We ran DFT-r2SCAN on Ti3Co3Ge2Si in P-6 and found that its mean density of states in a window of roughly ±0.2 eV centred on EF is 0.699 states/eV per atom. We ran DFT-r2SCAN on TaNb2C3 in P-6m2 and found that its mean density of states in a window of roughly ±0.2 eV centred on EF is 0.768 states/eV per atom. We ran DFT-PBE on Li3Ga in Fm-3m (-0.5% uniaxial strain along [111]) and found that its mean density of states in a window of roughly ±0.2 eV centred on EF is 0.400 states/eV per atom, its Fermi-surface average of vF is 8.079 10⁵ m/s, its strain energy Es is 0.069 meV atom⁻¹ and its axial stress under uniaxial loading (tensile positive) is -0.312 GPa. When PbNbO3 in Pm-3m (on the lattice of CaNbO3) is calculated with DFT-r2SCAN, the mean density of states in a window of roughly ±0.2 eV centred on EF is 0.348 states/eV per atom. When Pd2CuSb in P-6m2 is calculated with DFT-PBEsol, the mean density of states in a window of roughly ±0.2 eV centred on EF is 0.472 states/eV per atom and the Fermi-surface average of vF is 6.549 10⁵ m/s. We ran DFT-PBE on PtSi in P213 and found that its mean density of states in a window of roughly ±0.2 eV centred on EF is 0.226 states/eV per atom. We ran DFT-PBE on HgPtAs2 in R3m and found that its mean density of states in a window of roughly ±0.2 eV centred on EF is 0.532 states/eV per atom and its Fermi-surface average of vF is 6.080 10⁵ m/s. When CrMoN2 in R-3m (on the lattice of TiMoN2) is calculated with DFT-PBEsol, the mean density of states in a window of roughly ±0.2 eV centred on EF is 0.640 states/eV per atom, the Fermi-surface average of vF is 3.630 10⁵ m/s, the electron spin polarization in an energy window around EF is 36.25 % and the maximum atom-resolved spin moment is 2.571 μB.